First-principles data

r2SCAN+rVV10 run on methylated amorphous SiO2 (a model of SiOCH), with 2.8 Si-CH3 and 1.4 OH per nm², carrying the product of O-H* + CoCp2 → O-Co(C5H5)* + CpH, reaction Co(C5H5)* + H2 → CoH(C5H5)* + H* (with that H on an atom that held the fragment), slab cell with a surface area of 1.45 nm² (remark: not checked against measurements; one patch of a glass that a learned potential made; the precursor's own reaction is doubtful; the slab may have a lower form) finished: annealed-surface reaction energy, separated reactants to adsorbed products = 0.25 eV
transition-state theory on HSE06-D3(BJ)//r2SCAN+rVV10 run on a-HfO2 with a surface OH coverage of 6.7 per nm², reaction Hf(NMe2)4 → HfC8H24N4(H)* (in which the surface's O-H bond parts, with what it took from the surface in brackets; Hf(NMe2)4 = tetrakis(dimethylamido)hafnium) at a full inhibitor layer of CF3C2H4SH (bound by CF3C2H4SH + OH* → C3H4SF3* + H2O; 3.3 per nm²), 1.19 nm² surface unit cell, gas-phase pressure of 10 Pa (remark: not checked against measurements; from a constrained structure, not a true saddle; one patch of a glass that a learned potential made; the product can fall back, so it assumes a further step that takes 1 s; with estimated vibrations) finished: log10 of the site-normalized net reaction rate in s⁻¹ at 150 °C, with competing channels neglected = -7.6, log10 of the site-normalized net reaction rate in s⁻¹ at 250 °C, with competing channels neglected = -10.1, log10 of the site-normalized net reaction rate in s⁻¹ at 350 °C, with competing channels neglected = -11.8
transition-state theory on rev-vdW-DF2//r2SCAN+rVV10 run on clean W(110) surface, reaction MoCl5 → MoCl4* + Cl* at a full inhibitor layer of pinacolborane (bound by HBpin → BC6H12O2* + ½ H2; 2.7 per nm²), 1.48 nm² surface unit cell, gas-phase pressure of 10 Pa (remark: not checked against measurements; each molecule is taken to wait as the bound ion; from a constrained structure, not a true saddle; its electronic state is in doubt; the adsorbed precursor is ionized, so this holds only at about one per cell; the inhibitors move aside, over an unknown barrier; the rate leaves out the wait in a deeper state, so may be far too fast; the top may be a constrained point on the way into the layer; with estimated vibrations) finished: activation energy for reaction out of the adsorbed state from the Arrhenius equation at 400 °C = 1.31 eV, log10 of the forward rate constant from the adsorbed state (s⁻¹) at 400 °C = 2.3
r2SCAN+rVV10 run on bare TiN(100) slab, H2 adsorbed on a full inhibitor layer of pyrrole (bound by pyrrole → C4H4N* + ½ H2; 3.9 per nm²), slab cell with a surface area of 1.78 nm² (remark: includes a rearrangement of the surface) finished: shortest adsorbate–surface H–Ti distance (H of the adsorbate, Ti of the surface) = 2.12 Å, maximum H–H bond elongation in the adsorbed molecule relative to the free molecule = 3 %, Bader net charge of the adsorbate = -0.01 e